{"formula": "ordered ZnS0.5Se0.5", "sg": "#31", "xc": "PBEsol+D3(BJ)", "remark": "doubtful: it includes the strain energy of another functional's geometry", "energy per atom referenced to the Pm atomic arrangement [meV atom⁻¹]": -2.339}
{"formula": "Co2Cu2In2BiSb", "sg": "#1", "case": "P1 order with 67% unlike pairs", "xc": "SevenNet-l3i5 (machine-learned potential)", "energy per atom referenced to the Pm atomic arrangement [meV atom⁻¹]": -4.139}